{"formula": "trigonal vanadium palladium gold sulfide (V2PdAuS4)", "sg": "P-3m1", "xc": "DFT-r2SCAN", "a [Å]": 3.174, "c lattice constant [Å]": 15.02, "calculated density [g/cm³]": 6.762, "mean nearest-neighbour distance [Å]": 2.314}
{"formula": "orthorhombic AlBAsSb", "sg": "Pmm2", "case": "+3% [001] uniaxial strain", "xc": "DFT-r2SCAN", "a [Å]": 3.777, "cell length b [Å]": 3.825, "c lattice constant [Å]": 5.835, "calculated density [g/cm³]": 4.618, "mean nearest-neighbour distance [Å]": 2.306, "d_min(B–first shell) [Å]": 2.226}
{"formula": "Ta2TiSi2C5", "sg": "P3m1", "case": "-1.5% biaxial strain in the (11-20) plane", "xc": "DFT-r2SCAN", "a [Å]": 3.212, "c lattice constant [Å]": 13.42, "calculated density [g/cm³]": 7.187, "mean nearest-neighbour distance [Å]": 1.958, "d_min(Ti–first shell) [Å]": 1.972, "largest Ti–ligand distance in the first coordination shell [Å]": 2.079}
{"formula": "Na2BeGeSe3S", "sg": "P1", "case": "-1.5% biaxial strain in the (001) plane", "xc": "DFT-r2SCAN", "a [Å]": 6.221, "cell length b [Å]": 6.207, "c lattice constant [Å]": 6.438, "calculated density [g/cm³]": 3.612, "mean nearest-neighbour distance [Å]": 2.327, "d_min(Na–first shell) [Å]": 2.734}
{"formula": "zircon-type HfSiO4", "measured": "a = 6.57, c = 5.96 Å (hafnon), density 7 g/cm³ (tetragonal, 298 K)", "xc": "DFT-r2SCAN", "a [Å]": 6.556, "c lattice constant [Å]": 5.966, "calculated density [g/cm³]": 7.009, "mean nearest-neighbour distance [Å]": 1.704, "average distance d_avg from Hf to the 8 nearest atoms [Å]": 2.182}
{"formula": "orthorhombic radium strontium selenide (Ra2SrSe3)", "sg": "Immm", "xc": "DFT-PBEsol", "a [Å]": 4.623, "cell length b [Å]": 6.603, "c lattice constant [Å]": 13.97, "calculated density [g/cm³]": 6.049, "mean nearest-neighbour distance [Å]": 3.225, "average distance d_avg from Se to the 6 nearest atoms [Å]": 3.290}
{"formula": "trigonal lanthanum silver cadmium phosphide (LaAgCdP2)", "sg": "P3m1", "xc": "DFT-HSE06", "a [Å]": 4.307, "c lattice constant [Å]": 6.999, "calculated density [g/cm³]": 6.219, "mean nearest-neighbour distance [Å]": 2.703}
{"formula": "scheelite ZrGeO4", "measured": "a = 4.87, c = 10.57 Å (scheelite type)", "xc": "DFT-r2SCAN", "a [Å]": 4.873, "c lattice constant [Å]": 10.59, "calculated density [g/cm³]": 6.017, "mean nearest-neighbour distance [Å]": 1.833}